DFT results

- bare Ru(0001) surface, band of the skeletal bend at C bonded to O, two Ru and W (the 2nd highest in wavenumber of 3 such; one mode per cell) at the reacting site before the step W(CO)5* → W(CO)4* + CO* (earlier: W(CO)6 dissociates at its bond to CO), 1.0 nm² per periodic cell: rev-vdW-DF2 (remark: not checked against measurements) IR intensity per cell with the field normal to the surface 0.4 km/mol
- C vacancy (V_C) near the Al2O3/4H-SiC(0001) interface, 1.4 Å deep in 4H-SiC from interface 1, Al2O3 on the (0001) Si face, 4-fold Si-coordinated site: HSE06 (remark: one site in one model) net spin moment of the cell at charge 0 0.00 μ_B, shortest Si-Si distance across the vacancy in charge state 0 2.62 Å